Relaxed structures from a DFT study of interstitial H near the interface of SiO2 on the polar faces of GaN

They can include metastable forms and reference structures, such as a clean host or a free molecule. Learned potentials proposed many of the starting structures, and made any amorphous part.

A periodic cell (Ga79H7N75O73Si33, net moment 1 μB), relaxed in r2SCAN:
267
Lattice="11.4786 0 0 -0.4415 11.4701 0 0.483 -0.349 25.1699" pbc="T T T"
N 2.301 8.854 0.43
N 8.46 7.208 0.504
N 4.592 11.121 0.595
N 9.38 4.19 0.693
N 6.25 4.888 0.74
N 3.222 5.739 0.71
N 0.117 6.487 0.711
N 5.411 8.019 0.678
N 1.887 0.47 0.839
N 1.007 3.475 0.843
N 10.707 9.57 0.819
N 7.719 10.363 0.835
N 10.312 1.195 0.9
N 7.195 1.932 0.891
N 4.108 2.729 0.96
Ga 4.072 9.354 1.216
Ga 3.716 0.89 1.35
Ga 8.014 5.439 1.269
Ga 1.879 7.067 1.265
Ga 10.252 7.742 1.255
Ga 7.198 8.555 1.323
Ga 1.026 10.097 1.316
Ga 6.756 0.121 1.385
Ga 8.975 2.439 1.435
Ga 2.76 4.003 1.435
Ga 11.12 4.746 1.362
Ga 4.997 6.209 1.369
Ga 0.561 1.711 1.499
Ga 5.878 3.193 1.522
Ga 9.452 10.896 1.492
N 1.894 7.049 3.242
N 10.246 7.779 3.24
N 4.088 9.321 3.21
N 6.748 0.125 3.339
N 3.674 0.895 3.325
N 11.141 4.728 3.316
N 8.055 5.5 3.254
N 4.982 6.259 3.306
N 7.187 8.54 3.271
N 1.017 10.075 3.273
N 0.578 1.682 3.416
N 8.947 2.442 3.384
N 5.864 3.195 3.433
N 2.762 3.982 3.365
N 9.413 10.85 3.412
Ga 3.213 5.775 3.948
Ga 0.116 6.527 3.905
Ga 8.502 7.265 3.937
Ga 5.41 8.053 3.919
Ga 2.344 8.819 3.925
Ga 10.738 9.544 3.946
Ga 1.908 0.38 3.964
Ga 10.283 1.173 4.025
Ga 7.186 1.904 4.009
Ga 4.079 2.683 4.002
Ga 0.995 3.479 3.996
Ga 9.37 4.244 3.964
Ga 6.31 5.002 3.982
Ga 7.631 10.318 3.971
Ga 4.54 11.083 3.957
N 1.89 0.379 5.915
N 7.169 1.915 5.943
N 4.073 2.693 5.949
N 0.992 3.462 5.926
N 9.366 4.244 5.913
N 6.299 5.003 5.927
N 3.225 5.763 5.891
N 0.123 6.522 5.875
N 8.499 7.276 5.899
N 5.423 8.048 5.885
N 2.345 8.826 5.879
N 10.742 9.555 5.897
N 7.63 10.32 5.922
N 4.542 11.089 5.914
N 10.279 1.161 5.969
Ga 8.932 2.451 6.54
Ga 11.143 4.732 6.532
Ga 1.904 7.04 6.507
Ga 10.264 7.789 6.536
Ga 9.408 10.816 6.547
Ga 6.75 0.125 6.569
Ga 3.649 0.889 6.555
Ga 0.589 1.671 6.562
Ga 5.854 3.216 6.558
Ga 2.747 3.995 6.554
Ga 8.047 5.509 6.593
Ga 4.98 6.275 6.578
Ga 7.179 8.546 6.577
Ga 4.108 9.307 6.565
Ga 1.014 10.074 6.571
N 1.928 7.044 8.432
N 6.761 0.129 8.519
N 3.64 0.893 8.504
N 0.597 1.664 8.518
N 8.914 2.449 8.468
N 5.842 3.224 8.505
N 2.714 4.005 8.494
N 11.136 4.711 8.475
N 4.984 6.273 8.538
N 10.256 7.79 8.49
N 7.186 8.552 8.539
N 4.123 9.306 8.516
N 1.015 10.078 8.543
N 9.428 10.803 8.499
N 8.027 5.503 8.557
Ga 10.26 1.167 9.014
Ga 0.161 6.519 8.998
Ga 7.155 1.935 9.134
Ga 4.046 2.722 9.056
Ga 9.366 4.216 9.132
Ga 4.54 11.097 9.134
Ga 1.897 0.383 9.202
Ga 0.973 3.455 9.181
Ga 6.256 4.986 9.243
Ga 3.211 5.77 9.177
Ga 8.5 7.28 9.198
Ga 5.435 8.041 9.241
Ga 2.358 8.796 9.164
Ga 10.747 9.535 9.199
Ga 7.664 10.334 9.173
N 10.225 1.178 10.894
N 3.981 2.76 10.946
N 0.22 6.513 10.865
N 7.123 1.946 11.087
N 9.352 4.2 11.073
N 3.221 5.757 11.104
N 2.382 8.795 11.086
N 7.729 10.363 11.132
N 4.538 11.146 11.076
N 0.899 3.423 11.208
N 8.509 7.259 11.18
N 5.479 8.047 11.217
N 10.785 9.482 11.249
N 1.911 0.39 11.266
N 6.21 4.95 11.264
Ga 3.735 1.018 11.636
Ga 11.105 4.836 11.6
Ga 6.766 0.146 11.697
Ga 0.431 1.569 11.691
Ga 8.914 2.41 11.662
Ga 5.717 3.113 11.722
Ga 10.345 7.591 11.655
Ga 9.532 10.899 11.671
Ga 2.715 3.997 11.795
Ga 8.013 5.443 11.775
Ga 1.898 7.013 11.768
Ga 4.121 9.347 11.821
Ga 4.911 6.29 11.942
Ga 7.246 8.599 11.872
Ga 1.108 10.008 11.881
O 10.645 6.025 13.065
O 10.965 0.333 13.189
O 4.915 2.062 13.218
H 2.725 3.921 13.322
H 1.68 6.94 13.281
O 8.932 1.997 13.435
O 6.156 11.263 13.462
O 8.188 5.303 13.573
O 7.418 8.919 13.683
O 1.451 9.798 13.685
O 4.756 6.423 13.786
H 4.092 10.406 14.03
Si 9.828 0.936 14.244
Si 9.615 5.574 14.245
Si 7.1 10.338 14.386
O 8.5 11.124 14.735
Si 4.975 2.451 14.801
O 6.059 3.667 14.897
O 3.649 10.557 14.924
O 10.146 4.253 14.992
O 3.061 8.028 15.04
Si 2.293 9.419 14.964
Si 3.914 6.641 15.136
O 2.821 5.443 15.335
O 9.639 6.829 15.278
O 3.521 2.877 15.365
O 10.565 1.672 15.483
O 5.452 1.203 15.734
O 0.985 3.463 15.706
O 6.153 10.231 15.739
Si 10.889 3.194 15.95
Si 2.494 3.986 15.95
O 7.381 5.858 16.051
Si 4.852 11.111 16.053
Si 6.791 4.332 16.182
O 1.578 9.74 16.347
Si 8.542 6.956 16.442
O 4.788 6.773 16.538
O 7.912 3.3 16.71
O 8.216 8.538 16.662
O 10.518 9.906 16.839
O 5.641 4.445 17.328
O 10.356 3.342 17.493
O 2.632 4.09 17.536
Si 0.494 9.652 17.536
Si 9.042 9.676 17.486
O 4.204 10.819 17.482
O 8.116 10.992 17.676
Si 5.275 5.938 17.866
O 9.129 6.488 17.877
Si 8.822 3.212 18.059
O 0.559 8.198 18.264
O 0.879 10.837 18.58
O 6.604 6.451 18.69
O 8.558 1.832 18.841
Si 2.745 4.875 18.925
O 4.061 5.829 18.921
Si 4.858 -0.161 19.037
Si 8.007 0.325 18.99
O 9.425 9.244 19.008
O 6.408 0.272 19.105
O 8.356 4.378 19.093
Si 8.138 5.988 19.064
O 1.456 5.823 19.179
O 3.972 1.175 19.274
Si 0.991 7.322 19.572
O 2.898 3.681 19.984
O 4.012 10.058 19.999
Si 1.181 -0.106 20.116
O 2.261 8.068 20.231
O 1.645 1.429 20.326
Si 3.126 2.122 20.307
O 8.131 11.081 20.334
Si 9.432 10.128 20.377
O 8.595 6.642 20.458
O 10.682 11.14 20.542
O 11.222 7.168 20.613
Si 2.865 9.385 20.953
O 1.683 10.482 21.079
Si 9.771 7.379 21.296
O 9.471 8.963 21.477
O 3.992 2.202 21.66
O 5.356 0.034 22.324
O 3.253 8.929 22.463
Si 4.848 1.473 22.805
O 9.673 6.759 22.813
O 5.736 8.955 23.392
O 4.926 4.464 23.499
O 11.066 4.592 23.529
O 2.333 5.038 23.549
O 1.133 7.642 23.491
O 6.063 2.233 23.569
O 9.786 2.229 23.604
O 8.371 4.416 23.62
O 6.981 6.561 23.643
O 1.123 1.181 23.712
O 7.792 -0.253 23.785
O 4.282 6.905 23.789
O 8.327 8.633 23.823
Si 2.297 8.696 23.781
Ga 5.605 10.693 23.777
O 9.915 10.652 23.812
O 3.7 1.035 23.934
Ga 0.769 5.895 23.926
Si 8.535 7.047 23.936
O 1.65 10.197 23.865
Si 9.797 3.768 24.039
Ga 6.612 4.005 23.966
Ga 10.858 0.893 24.1
Si 3.782 5.378 24.084
Si 5.741 7.556 24.079
Si 8.45 10.168 24.237
Si 2.314 0.277 24.25
H 7.648 1.552 25.035
H 1.5 3.074 24.99
H 11.134 9.341 24.972
H 4.668 2.407 25.115

A periodic cell (Ga79H7N75O73Si33, charge -1), relaxed in r2SCAN:
267
Lattice="11.4786 0 0 -0.4415 11.4701 0 0.483 -0.349 25.1699" pbc="T T T"
N 2.317 8.878 0.423
N 8.474 7.232 0.507
N 4.613 11.147 0.595
N 9.399 4.21 0.69
N 6.268 4.91 0.732
N 3.241 5.763 0.709
N 0.132 6.507 0.712
N 5.429 8.045 0.679
N 1.907 0.492 0.839
N 1.03 3.498 0.839
N 10.727 9.594 0.816
N 7.74 10.387 0.834
N 10.333 1.216 0.894
N 7.218 1.954 0.884
N 4.134 2.753 0.955
Ga 4.09 9.38 1.213
Ga 3.739 0.914 1.348
Ga 8.034 5.46 1.267
Ga 1.897 7.092 1.26
Ga 10.272 7.766 1.255
Ga 7.217 8.581 1.326
Ga 1.047 10.119 1.317
Ga 6.778 0.145 1.386
Ga 8.998 2.46 1.434
Ga 2.784 4.024 1.431
Ga 11.14 4.766 1.362
Ga 5.019 6.233 1.365
Ga 0.582 1.734 1.496
Ga 5.904 3.216 1.52
Ga 9.474 10.918 1.492
N 8.088 5.523 3.25
N 1.924 7.078 3.235
N 10.276 7.808 3.238
N 4.118 9.348 3.208
N 6.783 0.151 3.341
N 3.706 0.92 3.32
N 11.171 4.752 3.314
N 5.018 6.286 3.301
N 7.219 8.568 3.273
N 1.046 10.101 3.272
N 0.609 1.708 3.409
N 8.982 2.465 3.378
N 5.902 3.219 3.429
N 2.795 4.008 3.359
N 9.445 10.876 3.409
Ga 3.245 5.804 3.939
Ga 0.147 6.554 3.9
Ga 8.534 7.288 3.939
Ga 5.442 8.081 3.919
Ga 2.375 8.847 3.926
Ga 1.939 0.408 3.963
Ga 10.317 1.199 4.029
Ga 7.226 1.93 4.016
Ga 4.117 2.708 3.995
Ga 1.028 3.503 3.996
Ga 9.401 4.264 3.97
Ga 6.346 5.026 3.982
Ga 10.768 9.573 3.953
Ga 7.667 10.345 3.979
Ga 4.573 11.11 3.958
N 1.93 0.411 5.906
N 7.225 1.942 5.947
N 4.125 2.72 5.935
N 1.035 3.491 5.919
N 9.405 4.261 5.915
N 6.346 5.028 5.923
N 3.27 5.8 5.876
N 0.163 6.554 5.861
N 8.541 7.298 5.896
N 5.466 8.079 5.883
N 2.387 8.859 5.879
N 10.78 9.59 5.9
N 7.679 10.35 5.928
N 4.585 11.117 5.913
N 10.326 1.19 5.963
Ga 2.798 4.025 6.534
Ga 11.183 4.764 6.526
Ga 1.942 7.069 6.499
Ga 10.306 7.82 6.537
Ga 6.797 0.155 6.573
Ga 3.687 0.921 6.55
Ga 0.63 1.698 6.578
Ga 8.992 2.467 6.575
Ga 5.906 3.24 6.561
Ga 8.096 5.53 6.605
Ga 5.027 6.302 6.568
Ga 7.228 8.573 6.576
Ga 4.151 9.337 6.569
Ga 1.054 10.112 6.578
Ga 9.456 10.859 6.575
N 1.971 7.077 8.422
N 6.814 0.161 8.516
N 3.686 0.93 8.486
N 0.658 1.702 8.516
N 8.994 2.453 8.504
N 5.909 3.247 8.502
N 2.791 4.047 8.455
N 11.178 4.755 8.453
N 5.047 6.301 8.523
N 10.302 7.825 8.48
N 7.246 8.578 8.534
N 4.175 9.337 8.531
N 1.064 10.122 8.539
N 9.483 10.856 8.519
N 8.086 5.523 8.568
Ga 4.103 2.754 9.048
Ga 0.2 6.553 9.002
Ga 10.36 1.197 9.136
Ga 1.042 3.51 9.146
Ga 2.382 8.828 9.143
Ga 4.589 11.161 9.11
Ga 1.95 0.431 9.249
Ga 7.224 1.96 9.156
Ga 9.431 4.228 9.156
Ga 6.311 5.006 9.247
Ga 3.268 5.805 9.157
Ga 8.559 7.306 9.209
Ga 5.508 8.054 9.214
Ga 10.793 9.572 9.209
Ga 7.719 10.365 9.184
N 4.05 2.788 10.926
N 0.265 6.568 10.868
N 10.395 1.201 11.027
N 7.192 1.962 11.102
N 1.01 3.55 11.075
N 9.421 4.198 11.095
N 3.294 5.82 11.068
N 2.43 8.835 11.089
N 7.772 10.381 11.116
N 4.584 11.186 11.063
N 8.557 7.285 11.189
N 5.532 8.077 11.234
N 10.836 9.502 11.197
N 1.986 0.434 11.255
N 6.264 4.978 11.259
Ga 4.186 9.388 11.483
Ga 11.183 4.868 11.591
Ga 6.838 0.165 11.726
Ga 3.785 1.067 11.711
Ga 9.013 2.387 11.733
Ga 5.774 3.127 11.714
Ga 2.777 4.054 11.742
Ga 10.398 7.639 11.663
Ga 9.569 10.894 11.739
Ga 8.076 5.453 11.768
Ga 1.949 7.035 11.771
Ga 0.606 1.763 11.873
Ga 7.315 8.643 11.908
Ga 1.117 10.076 11.886
Ga 4.954 6.297 11.964
O 10.686 6.005 13.079
O 4.899 2.008 13.18
H 2.817 3.998 13.267
H 1.753 6.894 13.275
H 0.684 1.991 13.392
O 6.035 11.101 13.396
O 10.096 11.226 13.448
O 8.832 1.824 13.451
O 8.211 5.286 13.558
O 1.381 9.647 13.626
O 7.432 8.902 13.72
O 4.752 6.39 13.794
Si 9.643 5.519 14.24
Si 9.62 0.733 14.357
Si 6.911 10.257 14.459
Si 4.933 2.364 14.786
O 6.031 3.579 14.871
O 10.124 4.156 14.942
Si 2.266 9.442 14.935
O 3.093 8.047 14.992
O 3.361 10.651 14.971
Si 3.874 6.635 15.131
O 8.111 11.187 15.061
O 3.482 2.854 15.303
O 2.772 5.426 15.32
O 9.636 6.743 15.309
O 10.485 1.559 15.475
O 5.391 1.116 15.703
O 0.945 3.396 15.714
O 5.85 10.037 15.685
Si 10.847 3.078 15.907
Si 2.452 3.948 15.913
O 7.344 5.77 16.034
Si 4.592 11.017 15.963
Si 6.747 4.246 16.164
O 1.384 9.526 16.277
Si 8.496 6.87 16.433
O 4.739 6.709 16.55
O 8.12 8.441 16.642
O 7.862 3.216 16.705
O 10.374 9.885 16.89
O 5.595 4.369 17.306
O 10.311 3.256 17.456
O 2.623 4.036 17.502
Si 0.38 9.593 17.505
Si 8.893 9.598 17.49
O 4.116 10.803 17.495
O 7.922 10.868 17.726
Si 5.232 5.858 17.86
O 9.082 6.416 17.874
Si 8.788 3.121 18.04
O 0.428 8.179 18.322
O 0.835 10.799 18.514
O 6.565 6.35 18.7
O 8.524 1.742 18.832
Si 2.687 4.817 18.893
O 4.029 5.735 18.932
Si 4.771 -0.171 19.015
Si 7.898 0.265 19.02
O 9.254 9.13 19.011
O 8.336 4.291 19.085
O 1.405 5.785 19.11
Si 8.106 5.9 19.062
O 6.307 0.289 19.182
O 3.879 1.165 19.257
Si 0.942 7.269 19.561
O 2.755 3.63 19.975
O 3.922 10.061 20.004
Si 1.102 -0.185 20.059
O 2.242 7.981 20.21
Si 3.036 2.08 20.302
Si 9.336 10.055 20.346
O 1.578 1.337 20.354
O 8.039 11.015 20.364
O 10.587 11.076 20.438
O 8.577 6.55 20.462
O 11.208 7.08 20.643
Si 2.791 9.331 20.918
O 1.542 10.353 21.038
Si 9.745 7.319 21.283
O 9.446 8.905 21.463
O 3.935 2.189 21.643
O 5.343 0.047 22.324
O 3.22 8.909 22.433
Si 4.832 1.494 22.78
O 9.659 6.744 22.822
O 5.731 8.982 23.394
O 6.059 2.257 23.528
O 4.931 4.486 23.497
O 11.08 4.603 23.527
O 1.108 7.676 23.518
O 9.799 2.243 23.605
O 8.377 4.418 23.619
O 2.341 5.074 23.551
O 6.986 6.582 23.649
O 1.137 1.207 23.718
O 7.804 -0.231 23.785
O 4.295 6.929 23.793
Si 2.293 8.717 23.771
O 8.332 8.654 23.826
Ga 5.614 10.724 23.77
O 9.928 10.668 23.805
O 3.712 1.072 23.943
Ga 0.77 5.919 23.924
Si 8.54 7.069 23.942
O 1.677 10.228 23.856
Si 9.808 3.782 24.036
Ga 6.617 4.017 23.954
Ga 10.874 0.908 24.095
Si 3.792 5.404 24.084
Si 5.751 7.583 24.08
Si 8.463 10.19 24.234
Si 2.332 0.305 24.253
H 7.676 1.57 25.028
H 1.52 3.098 24.986
H 11.155 9.361 24.969
H 4.693 2.425 25.11

A periodic cell (Ga79H7N75O73Si33, charge -1), relaxed in r2SCAN:
267
Lattice="11.4786 0 0 -0.4415 11.4701 0 0.483 -0.349 25.1699" pbc="T T T"
N 2.292 8.857 0.427
N 8.45 7.21 0.508
N 4.584 11.123 0.595
N 9.372 4.19 0.691
N 6.241 4.889 0.736
N 3.213 5.741 0.707
N 0.107 6.488 0.708
N 5.402 8.021 0.678
N 1.878 0.472 0.839
N 1.001 3.477 0.841
N 10.7 9.571 0.818
N 7.712 10.365 0.836
N 10.305 1.196 0.899
N 7.189 1.934 0.888
N 4.102 2.731 0.957
Ga 4.063 9.356 1.215
Ga 3.708 0.892 1.349
Ga 8.006 5.439 1.269
Ga 1.87 7.069 1.263
Ga 10.245 7.743 1.256
Ga 7.19 8.558 1.325
Ga 1.019 10.099 1.316
Ga 6.749 0.123 1.384
Ga 8.968 2.439 1.436
Ga 2.754 4.004 1.434
Ga 11.113 4.747 1.361
Ga 4.989 6.21 1.367
Ga 0.555 1.712 1.5
Ga 5.871 3.194 1.521
Ga 9.446 10.897 1.493
N 1.89 7.05 3.238
N 10.244 7.78 3.238
N 4.083 9.322 3.207
N 6.745 0.126 3.336
N 3.67 0.896 3.321
N 11.139 4.728 3.314
N 8.052 5.5 3.25
N 4.979 6.259 3.302
N 7.184 8.541 3.27
N 1.014 10.076 3.271
N 0.576 1.683 3.414
N 8.945 2.443 3.382
N 5.861 3.196 3.43
N 2.758 3.982 3.361
N 9.411 10.85 3.41
Ga 3.209 5.776 3.948
Ga 0.114 6.527 3.907
Ga 8.5 7.265 3.938
Ga 5.407 8.053 3.919
Ga 2.341 8.82 3.927
Ga 10.736 9.545 3.949
Ga 1.905 0.381 3.968
Ga 10.281 1.174 4.027
Ga 7.183 1.905 4.011
Ga 4.076 2.683 4.003
Ga 0.993 3.479 3.999
Ga 9.368 4.245 3.967
Ga 6.308 5.002 3.981
Ga 7.628 10.32 3.972
Ga 4.536 11.084 3.957
N 1.891 0.379 5.913
N 7.171 1.916 5.94
N 4.073 2.692 5.946
N 0.993 3.462 5.925
N 9.368 4.245 5.911
N 6.302 5.002 5.92
N 3.224 5.762 5.886
N 0.124 6.521 5.872
N 8.503 7.275 5.893
N 5.423 8.047 5.877
N 2.346 8.827 5.876
N 10.745 9.555 5.894
N 7.632 10.323 5.917
N 4.542 11.09 5.907
N 10.283 1.163 5.965
Ga 8.936 2.451 6.544
Ga 11.146 4.732 6.538
Ga 1.906 7.041 6.512
Ga 10.268 7.789 6.542
Ga 9.412 10.817 6.549
Ga 6.748 0.126 6.572
Ga 3.651 0.888 6.562
Ga 0.593 1.67 6.572
Ga 5.854 3.217 6.56
Ga 2.748 3.995 6.56
Ga 8.049 5.509 6.598
Ga 4.981 6.274 6.575
Ga 7.182 8.545 6.571
Ga 4.11 9.309 6.568
Ga 1.017 10.076 6.582
N 1.933 7.045 8.43
N 6.762 0.131 8.514
N 3.645 0.89 8.502
N 0.606 1.662 8.523
N 8.923 2.449 8.465
N 5.843 3.225 8.499
N 2.718 4.003 8.495
N 11.142 4.712 8.476
N 4.988 6.267 8.523
N 10.264 7.791 8.489
N 7.197 8.55 8.52
N 4.132 9.305 8.507
N 1.023 10.081 8.546
N 9.439 10.805 8.49
N 8.032 5.503 8.556
Ga 10.267 1.165 9.024
Ga 0.168 6.521 9.009
Ga 7.16 1.939 9.133
Ga 4.05 2.716 9.065
Ga 9.372 4.216 9.139
Ga 1.911 0.383 9.229
Ga 0.978 3.454 9.193
Ga 6.257 4.985 9.247
Ga 3.218 5.77 9.18
Ga 8.507 7.283 9.202
Ga 5.446 8.034 9.229
Ga 2.369 8.797 9.176
Ga 10.757 9.537 9.211
Ga 7.671 10.333 9.16
Ga 4.542 11.094 9.153
N 10.234 1.175 10.9
N 3.986 2.751 10.947
N 0.231 6.514 10.873
N 7.132 1.956 11.073
N 9.361 4.201 11.075
N 3.232 5.756 11.099
N 2.408 8.796 11.082
N 7.74 10.361 11.099
N 4.542 11.131 11.082
N 0.903 3.422 11.212
N 8.52 7.264 11.177
N 5.502 8.028 11.169
N 10.798 9.484 11.243
N 1.929 0.393 11.28
N 6.215 4.948 11.26
Ga 11.112 4.84 11.612
Ga 6.777 0.145 11.67
Ga 3.767 1.015 11.7
Ga 0.44 1.558 11.702
Ga 8.92 2.407 11.674
Ga 5.721 3.111 11.727
Ga 10.357 7.597 11.662
Ga 9.533 10.892 11.684
Ga 2.726 3.997 11.795
Ga 8.017 5.447 11.769
Ga 1.917 7.023 11.777
Ga 4.151 9.323 11.827
Ga 4.92 6.301 11.947
Ga 7.243 8.609 11.86
Ga 1.131 10.001 11.91
O 10.643 6.029 13.073
O 10.939 0.307 13.199
O 4.886 2.062 13.211
H 2.723 3.937 13.321
H 1.708 6.93 13.288
H 4.286 9.333 13.338
O 6.729 -0.033 13.439
O 8.972 2.028 13.448
O 8.181 5.314 13.564
O 7.418 8.995 13.646
O 1.427 9.752 13.681
O 4.751 6.424 13.785
Si 9.602 5.586 14.25
Si 9.821 0.932 14.267
Si 7.068 10.403 14.379
Si 4.961 2.424 14.811
O 8.49 11.146 14.806
O 6.058 3.641 14.892
O 10.121 4.269 15.01
Si 2.339 9.507 14.973
Si 3.909 6.69 15.137
O 3.086 8.075 15.073
O 3.449 10.7 15.073
O 3.51 2.905 15.343
O 2.819 5.478 15.342
O 9.607 6.847 15.276
O 10.589 1.684 15.481
O 0.977 3.508 15.693
O 6.059 10.238 15.656
O 5.434 1.208 15.757
Si 10.89 3.208 15.948
Si 2.494 4.015 15.935
Si 4.719 11.091 15.992
O 7.377 5.82 16.054
Si 6.779 4.296 16.185
O 1.435 9.606 16.306
Si 8.51 6.943 16.445
O 4.802 6.762 16.541
O 7.903 3.27 16.726
O 8.142 8.512 16.678
O 10.422 9.916 16.904
O 5.633 4.422 17.333
O 10.357 3.342 17.494
O 2.624 4.09 17.528
Si 0.427 9.625 17.524
Si 8.943 9.656 17.516
O 4.299 10.809 17.531
O 7.999 10.956 17.728
Si 5.271 5.921 17.861
O 9.119 6.475 17.874
Si 8.827 3.193 18.064
O 0.466 8.198 18.323
O 0.869 10.82 18.551
O 6.6 6.423 18.702
O 8.59 1.813 18.858
Si 2.734 4.869 18.917
O 4.059 5.809 18.924
Si 7.972 0.333 19.045
O 9.306 9.195 19.037
Si 4.864 -0.147 19.052
O 8.362 4.36 19.101
Si 8.137 5.969 19.065
O 6.386 0.359 19.249
O 1.449 5.823 19.173
O 3.931 1.167 19.27
Si 0.973 7.315 19.585
O 2.86 3.673 19.981
O 4.008 10.073 20.028
Si 1.161 -0.128 20.082
O 2.255 8.061 20.229
O 1.609 1.412 20.32
Si 3.089 2.111 20.296
Si 9.399 10.103 20.383
O 8.118 11.082 20.383
O 8.599 6.617 20.465
O 10.662 11.104 20.503
O 11.231 7.127 20.66
Si 2.85 9.387 20.943
O 1.653 10.468 21.068
Si 9.769 7.36 21.304
O 9.479 8.945 21.493
O 3.954 2.193 21.658
O 5.338 0.034 22.331
O 3.233 8.931 22.463
Si 4.825 1.476 22.796
O 9.662 6.749 22.829
O 5.727 8.958 23.393
O 4.914 4.468 23.496
O 11.059 4.584 23.529
O 2.321 5.047 23.548
O 1.113 7.648 23.5
O 6.043 2.237 23.559
O 9.774 2.226 23.606
O 8.359 4.409 23.619
O 6.971 6.562 23.647
O 1.112 1.189 23.717
O 7.782 -0.25 23.79
O 4.274 6.909 23.789
O 8.314 8.635 23.827
Si 2.28 8.703 23.776
Ga 5.593 10.697 23.777
O 9.905 10.652 23.814
O 3.688 1.04 23.939
Ga 0.754 5.898 23.921
Si 8.525 7.05 23.941
O 1.632 10.202 23.866
Si 9.786 3.765 24.038
Ga 6.599 4.004 23.961
Ga 10.849 0.892 24.099
Si 3.771 5.382 24.082
Si 5.732 7.56 24.079
Si 8.439 10.17 24.238
Si 2.303 0.281 24.251
H 7.644 1.553 25.032
H 1.492 3.074 24.988
H 11.128 9.341 24.971
H 4.663 2.406 25.112
